Simulation summary

| Formula | Symmetry | System | Method | Nearest-neighbour Cr–P distance, charge state +2 [Å] |
|---|---|---|---|---|
| AlGa3P4 | P-43m, #215 | Cr interstitial (Cr_i), alloy with an ordered atomic arrangement | DFT-r2SCAN | 2.38 |